Formula & System & Method & Remark & Core-level Ga 2p3/2 binding-energy shift (relative to the substrate's own line) [eV] & Initial-state part of the Ga 2p3/2 shift (relative to the substrate's own line) [eV] & Final-state (screening) part of the Ga 2p3/2 shift (relative to the substrate's own line) [eV] \\
\hline
amorphous InGaZnO4 with 6.9 OH per nm² & Ga atom (in CH3Ga; bonded to C, and to 3 O of the surface) of the adsorbed product of the step O-H* + O-GaMe2* → (O)2GaMe* + CH4 (earlier: GaMe3 binds at O-H and loses Me as CH4), coverage 0.86 per nm² & r²SCAN ΔSCF on r²SCAN+rVV10 geometries & its lab check passed, but had no case like this; one small patch, and a learned potential made the glass; the surface is metastable, as it has a lower form; the product may have lower forms & 0.36 & 0.09 & 0.27 \\